First-principles data

[r2SCAN ΔSCF] corundum (Al2O3), substitutional Ca impurity at the Al site paired with a vacancy on the O sublattice, charge +1, atom: Al with 5 O at 1.74 to 1.96 Å, 2.1 Å from the defect (remark: such values missed their lab check, which had only other elements): EB(Al 2p) − EB(Al 2p, perfect crystal) = 0.77 eV, Al 2p BE shift due to initial-state effects, relative to the perfect lattice = 0.77 eV, final-state term of the Al 2p CLS (referenced to the defect-free bulk) = 0.00 eV
[PBEsol ΔSCF on HSE06 geometries] Al0.25Ga0.75As/GaAs(001) with the Al0.25Ga0.75As coherently strained to the substrate, Al atom (bonded to 1 Ga at 2.41 Å and 3 As at 2.46 Å; bonded to the added Ga; 3.5 Å into the Al0.25Ga0.75As from the interface) at Ga on As's site (charge -1; spin moment 1 μB; 4.9 Å into the Al0.25Ga0.75As from the interface) in a stack (remark: atoms' shifts narrowly missed their lab check; one small model of the interface; the alloy is an ordered stand-in; the mean of any spin-split line; not converged with the cell's size; the frozen core made Al's shifts 12% off in test molecules): Al 2p CLS vs. the mean BE in the defect-free Al0.25Ga0.75As interior = -0.92 eV
[PBEsol ΔSCF on HSE06 geometries] amorphous HfO2 on amorphous Al2O3, Al atom (bonded to 5 O at 1.74 to 2.03 Å; 3.1 Å from the defect's centre; 0.9 Å into the amorphous Al2O3 from the interface) at an O vacancy with added H (charge +1; 0.5 Å into the amorphous HfO2 from the interface) in a stack (remark: atoms' shifts narrowly missed their lab check; one small model of the interface; includes a wider rearrangement of the stack; atoms move off their sites; the frozen core made Al's shifts 12% off in test molecules): Al 2p BE shift vs. the same atom without the defect = 0.17 eV, initial-state Al 2p binding energy shift relative to the same atom in the defect-free structure = 0.18 eV, Al 2p chemical shift due to final-state effects, relative to the same atom in the defect-free system = -0.01 eV
[PBEsol ΔSCF on HSE06 geometries] Al2O3-covered Ge(001), Al atom (bonded to 5 O at 1.77 to 2.07 Å; 3.6 Å from the defect's centre; 4.4 Å into the amorphous Al2O3 from the interface) at an O vacancy (charge 0; 3.5 Å into the amorphous Al2O3 from the interface) in a stack (remark: atoms' shifts narrowly missed their lab check; one small model of the interface; the frozen core made Al's shifts 12% off in test molecules): ΔBE(Al 2p) vs. the interior mean of defect-free amorphous Al2O3 = -0.47 eV, initial-state term of the Al 2p XPS chemical shift, measured from the mean peak position within the amorphous Al2O3 layer of the model without the defect = -0.36 eV, Al 2p final-state shift, referenced to the mean peak position in the interior of the pristine amorphous Al2O3 = -0.11 eV
[HSE06 ΔSCF] Al2O3/Al0.25Ga0.75N(0001), Al atom (bonded to 5 O at 1.81 to 1.98 Å and 1 F at 2.10 Å; bonded to the added F; 1.8 Å into the amorphous Al2O3 from the interface at the Ga face (0001) of Al0.25Ga0.75N) at an O vacancy with added F (charge +1; 0.8 Å into the amorphous Al2O3 from the interface at the Ga face (0001) of Al0.25Ga0.75N) in a stack (remark: atoms' shifts narrowly missed their lab check; one small model of the interface; the glass has partly ordered; the frozen core made Al's shifts 12% off in test molecules; includes this model's interface dipole): Al 2p CLS vs. the mean BE in the defect-free Al0.25Ga0.75N interior = 1.70 eV
[PBEsol ΔSCF on r2SCAN geometries] GaN, substitutional Al impurity at the Ga site paired with a substitutional Zn impurity at the Ga site, charge -1, atom: Al with 4 N at 1.85 to 1.91 Å, part of the defect (remark: such values missed their lab check, which had only other elements): Al 2p XPS chemical shift vs. Al on the Ga site (q = 0) = -0.51 eV
[r2SCAN ΔSCF on HSE06 geometries] non-crystalline Al2O3 layer over a non-crystalline SiO2 underlayer, Al atom (bonded to 4 O at 1.70 to 1.89 Å; 2.9 Å from the defect's centre; 3.2 Å into the amorphous Al2O3 from the interface) at an O vacancy with added 2 H (charge +2; 0.4 Å into the amorphous Al2O3 from the interface) in a stack (remark: atoms' shifts narrowly missed their lab check; one small model of the interface; includes a wider rearrangement of the stack; the frozen core made Al's shifts 12% off in test molecules): Al 2p BE shift vs. the same atom without the defect = 2.16 eV
[r2SCAN ΔSCF on HSE06+D3(BJ) geometries] amorphous Al2O3 on SnO(001), Al atom (bonded to 4 O at 1.87 to 1.94 Å and 1 Sn at 2.66 Å; 1.3 Å from the defect's centre; 0.6 Å into the amorphous Al2O3 from the interface) at a regular Sn-Al bond with added H (charge +1; 0.3 Å into the SnO from the interface) in a stack (remark: atoms' shifts narrowly missed their lab check; one small model of the interface; the passivant doesn't stay bonded at the defect; the named bond stays whole, and another breaks; the frozen core made Al's shifts 12% off in test molecules): ΔBE(Al 2p) vs. the interior mean of defect-free amorphous Al2O3 = 0.62 eV
[r2SCAN ΔSCF on HSE06 geometries] non-crystalline Al2O3 layer over a non-crystalline In3GaZn2O8 underlayer, Al atom (bonded to 4 O at 1.78 to 1.89 Å; 1.9 Å from the defect's centre; 2.9 Å into the amorphous Al2O3 from the interface) at an O vacancy (charge 0; 3.3 Å into the amorphous Al2O3 from the interface) in a stack (remark: atoms' shifts narrowly missed their lab check; one small model of the interface; the frozen core made Al's shifts 12% off in test molecules): Al 2p BE shift vs. the same atom without the defect = -0.62 eV
[HSE06 ΔSCF] amorphous ZrO2 on amorphous Al2O3, Al atom (bonded to 4 O at 1.76 to 1.82 Å; 2.7 Å from the defect's centre; 3.1 Å into the amorphous Al2O3 from the interface) at an O vacancy (charge +2; 4.2 Å into the amorphous Al2O3 from the interface) in a stack (remark: atoms' shifts narrowly missed their lab check; one small model of the interface; includes a wider rearrangement of the stack; the frozen core made Al's shifts 12% off in test molecules): ΔBE(Al 2p) vs. the interior mean of defect-free amorphous Al2O3 = 0.24 eV
[HSE06 ΔSCF] Al2O3/4H-SiC(0001), Al atom (bonded to 3 O at 1.77 to 2.17 Å and 1 C at 1.91 Å; 2.1 Å from the defect's centre; 0.9 Å into the amorphous Al2O3 from the interface at the C face (000-1) of 4H-SiC) at an O vacancy (charge +2; 1.8 Å into the amorphous Al2O3 from the interface at the C face (000-1) of 4H-SiC) in a stack (remark: atoms' shifts narrowly missed their lab check; one small model of the interface; includes a wider rearrangement of the stack; atoms move off their sites; the frozen core made Al's shifts 12% off in test molecules): Al 2p BE shift vs. the same atom without the defect = 1.27 eV
[PBEsol ΔSCF on r2SCAN geometries] C (Fd-3m), Al substitutional paired with a N substitutional, charge -2, atom: Al with 1 N at 1.68 Å and 3 C at 1.78 to 1.87 Å, part of the defect (remark: such values missed their lab check, which had only other elements; one k-point can split like atoms by about 0.3 eV): Al 2p XPS chemical shift vs. Al on the C site (q = -1) = -0.46 eV